Computed values

| Compound | Space group | Functional | Position of the reflectivity dip [nm] | dip reflectivity R$_{dip}$ [%] |
|---|---|---|---|---|
| Ca$_{3}$S$_{8}$ScY$_{3}$ | R$\bar{3}$m, #166 | DFT-r2SCAN | 740 | 2 |
| CuBSe2 | C2/m | DFT-r2SCAN | 520 | 14 |
| Ta3Nb3Sb2 | Pmm2 | DFT-r2SCAN | 610 | 54 |
| Y5Pd2Sn | I4/mcm | DFT-r2SCAN | 400 | 35 |
| Mn3ZnC2 | P63/mmc | DFT-r2SCAN | 420 | 43 |
| Bi$_{2}$SbSr$_{4}$ | I$\bar{4}$2d, #122 | r2SCAN+rVV10 | 400 | 32 |
| Ag$_{3}$CaY$_{2}$ | P$\bar{3}$m1, #164 | DFT-r2SCAN | 600 | 36 |
| MgPd$_{9}$Ta$_{2}$ | P4/mmm, #123 | DFT-r2SCAN | 400 | 58 |
| CInYb$_{3}$ | Pm$\bar{3}$m, #221 | DFT-r2SCAN | 740 | 30 |
| LaBiS | P4/nmm | r2SCAN+rVV10 | 620 | 42 |
| Ca$_{2}$Ga$_{2}$In | Cmmm, #65 | DFT-r2SCAN | 430 | 49 |
| Al$_{8}$Pd$_{2}$Sr | C2/m, #12 | DFT-r2SCAN | 540 | 56 |
| AuBiLa | R$\bar{3}$m, #166 | r2SCAN+rVV10 | 580 | 41 |
| CoMn$_{3}$V$_{4}$ | Pmmm, #47 | DFT-r2SCAN | 580 | 51 |
| Ce$_{2}$Mn$_{2}$O$_{7}$Ra | I4/mmm, #139 | r2SCAN+U | 600 | 8 |
| NbRuGa | P63/mmc | DFT-r2SCAN | 610 | 59 |
| Al$_{2}$CaPt$_{7}$Sr$_{2}$ | R$\bar{3}$m, #166 | DFT-r2SCAN | 610 | 57 |
| Ti5Re4Rh | P4/mmm | DFT-r2SCAN | 400 | 47 |
| Ga$_{3}$IrRu$_{2}$Zr$_{3}$ | P$\bar{6}$2m, #189 | DFT-r2SCAN | 680 | 43 |
| Rh$_{2}$WZn | P4/mmm, #123 | DFT-r2SCAN | 520 | 55 |
| YSc2Zn9 | R-3m | DFT-r2SCAN | 480 | 45 |
| Hf2TaNbC4 | P2/m | DFT-r2SCAN | 580 | 26 |
| K$_{8}$PbTe$_{6}$ | I$\bar{4}$2m, #121 | r2SCAN+rVV10 | 510 | 13 |
| Sc4Te5Se | C2/m | r2SCAN+rVV10 | 440 | 31 |